Calculations on a (111) film of Co (about 8 Å thick, with Au for the outermost Co) with DFT-PBEsol yield a density of states N(E) averaged over approximately EF ± 0.2 eV of 0.399 states/eV per atom, a DOS spin polarization near EF of -36.56 % and a largest local magnetic moment (spin contribution) of 1.728 μB.
With DFT-HSE06, we obtain for InScN2 (P4/mmm, No. 123) a calculated electronic band gap of 1.67 eV.
Calculations on a (010)-oriented Au2K2GeSe4 surface (Fddd, No. 70) (slab thickness = 7.0 Å) with DFT-r2SCAN yield an ionization energy of 5.35 eV.
With DFT (LDA), we obtain for the (010) surface of Ti2CoCu (P21/m) (4.5 Å film) a mean nearest-neighbour distance of 2.346 angstrom, a slab thickness between the outermost nuclei of 3.081 angstrom and a shortest interatomic contact of 2.280 angstrom.
Calculations on Ga-site Sn in GaIn3Se4 (P3m1, No. 156) (1 out of 4) with PBE+D3(BJ) (remark: doubtful: the moment doesn't fit the electron count, so bands are partly filled on this k-mesh) yield a total magnetic moment per cell of 0.556 μB and a largest local magnetic moment (spin contribution) of 0.077 μB.
With LAK, we obtain for an atomically thin sheet of GeBiSbTeSe3 (remark: doubtful) an ionization energy of 5.86 eV.
With DFT-PBEsol, we obtain for a (11-20)-oriented Cr2WP3 surface (P-6m2, No. 187) (slab thickness = 7.8 Å) (remark: doubtful) a surface energy σ of 2.77 J/m^2.
Calculations on a (11-20)-oriented CoMn surface (P-6m2, No. 187) (slab thickness = 6.1 Å) with DFT-r2SCAN (remark: doubtful: it includes the strain energy of another functional's geometry) yield a surface energy σ of 1.48 J/m^2.
Calculations on a (100)-oriented GeSiO4 surface (Pmn2_1, No. 31) (slab thickness = 7.0 Å) with HSE06@PBE yield a calculated Eg^dir of 2.831 eV.
Calculations on a (10-11)-oriented Hf2N2Se surface (P-3m1, No. 164) (slab thickness = 5.6 Å) with vdW-DF (remark: doubtful: it includes the strain energy of another functional's geometry) yield a surface energy σ of 1.99 J/m^2.
With RPBE, we obtain for a neutral vanadium-on-Hf antisite defect in VTiHf2O8 (P2/m, No. 10) (supercell size: 24 atoms) a calculated largest Eg near the Fermi energy of 0.957 eV and a calculated highest occupied to lowest unoccupied eigenvalue gap of 0.118 eV.
Calculations on an atomically thin sheet of GaInSTe with DFT-PBE (remark: doubtful) yield a CBM depth below vacuum of 3.58 eV.